SCAN+rVV10 run on K1 N3 [R-3m, rhombohedral] finished: conduction-band effective mass = 1.00 m_e
PBEsol run on N5 Ru2 Ta2 V1 [P-6m2, hexagonal] (remark: without LO-TO splitting) finished: maximum zone-center phonon frequency (no LO-TO splitting) = 649 1/cm
mBJ run on F6 Ga2 Pd1 [Fm-3m, cubic] finished: orientationally averaged effective hole mass (harmonic average) = 2.312 m_e
r2SCAN run on As1 Mg1 P1 Sn1 [I212121, orthorhombic] finished: cell parameter a = 5.955 Å, b-axis length = 6.027 Å, length of lattice vector c = 11.72 Å, calculated density = 3.932 g cm⁻³, mean distance to the closest neighbouring atom = 2.557 Å
B3LYP+SOC run on Al2 Ge1 Te1 [I-42d, tetragonal] finished: calculated smallest valence-to-conduction band gap at the same k-point = 2.100 eV
HSE06 run on WPtRu [P4/nmm] finished: lowest zone-centre optic mode frequency (negative when imaginary) = 49.57 1/cm
HSE06 run on In1 O1 Sr3 [Pm-3m, cubic], -2% biaxial strain parallel to (001) finished: average volume per atom = 28.0 Å3/atom
PBEsol run on Br1 H1 I1 K1 [Pm, monoclinic] finished: average volume per atom = 37.2 Å3/atom
LDA run on TiS2 [R3m] finished: lowest zone-centre optic mode frequency (negative when imaginary) = 135.2 1/cm
PBEsol run on NbTaB2 [Pmc21] finished: N(E) within ~0.2 eV of E_F = 0.207 states/eV per atom, G_Hill = 217.9 GPa, VRH Young's modulus = 522.9 GPa, Voigt-Reuss-Hill Poisson ratio ν_VRH = 0.200, longitudinal wave velocity of the polycrystalline aggregate = 7.275 km s⁻¹, aggregate shear-wave velocity V_S = 4.456 km s⁻¹
r2SCAN run on O1 Se2 V1 Y1 [C2/m, monoclinic], at 5 GPa finished: cell parameter a = 11.44 Å, b-axis length = 3.642 Å, length of lattice vector c = 8.237 Å, calculated density = 6.082 g cm⁻³, mean distance to the closest neighbouring atom = 2.301 Å, shortest V–X distance (X in the first shell) = 1.983 Å
PBEsol run on Al3 Ga2 P5 [R3m, rhombohedral], at 1 GPa finished: lowest zone-centre optic mode frequency (negative when imaginary) = 63.36 1/cm, one-third of the trace of the high-frequency dielectric tensor = 9.148, orientationally averaged refractive index in the long-wavelength limit = 3.025, double refraction (n_e − n_o) = -0.019